Calculations on ZnInAsSe (#31) (donors: 5, acceptors: 5, bias: 0.3) with HSE06 with spin-orbit coupling yield a calculated minimum direct gap minus fundamental gap of 0.00 eV and an electron density-of-states effective mass on the n side of 0.11 m_e.